Computed values

| Crystal | System | Theory | Remark | Result |
|---|---|---|---|---|
| gas-phase dissociation GeCl3(NMe2) → GeCl3 + NMe2 | - | PBE0-D3(BJ)//ωB97X-D3(BJ) | not checked against measurements | bond dissociation energy D_0 2.91 eV |
| amorphous In-Ga-O with In:Ga = 2:1 | In atom (bonded to 5 O; to 6 O without the defect; 3.65 Å from the defect) at an O vacancy holding one H (charge +1; as H on metal; the missing O was bonded to 2 In and 1 Ga; nearest metals In at 2.0 Å, In at 2.1 Å, Ga at 2.8 Å, In at 3.1 Å and Ga at 3.2 Å) | LAK on r²SCAN geometries | such values missed their lab check, which had only other elements; a learned potential made the glass; includes a lasting rearrangement of the glass | ¹¹⁵In quadrupolar coupling constant C_Q 254 MHz |